Simulation summary

Compound	Case	Functional	Remark	Energy barrier for the surface reaction from the adsorbed initial state [eV]
the reaction HCHO* → HCO* + H* on Ru(0001) precovered with 1.9 (MeCp) per nm²	1.59 nm² cell	RPBE//rev-vdW-DF2	-	0.04
reaction Ir(MeCp)(cod)* → Ir(cyclo[C(CH2)CHCHCHCH])(cod)* + H* on Ir(211)	cod: 1,5-cyclooctadiene	rev-vdW-DF2	this method missed its lab check; an adsorbate's ring lies on the surface, and has nearly left its metal	0.50
the reaction Al(EtCp)Cl2* → AlCl2* + (EtCp)* on Al/Co-terminated CoAl(110)	-	RPBE//rev-vdW-DF2	an adsorbate's ring lies on the surface, and has nearly left its metal; the program warned about an electronic state	0.30
Si3H8* → SiH3SiHSiH3* + H* over Si-terminated TaSi2(10-12) in the presence of 7.9 CH3O per nm²	slab area 1.53 × 10⁻¹⁴ cm² per cell	rev-vdW-DF2	this method missed its lab check on clean surfaces' barriers; the surface itself rearranges; the layer rearranges into a lower form than its reference; an adsorbed state may be short-lived; it may split as it lands; the layer has a lower arrangement that the search missed; counts from the reactant's rearranged layer; the top may be too high, as its layer is in a higher form than the reactant's; the search may have missed a lower arrangement of the layer; may include a further rebuilding of the surface; getting through the layer probably has a higher barrier; only an estimate, as no saddle converged; further bonds break past the saddle	1.52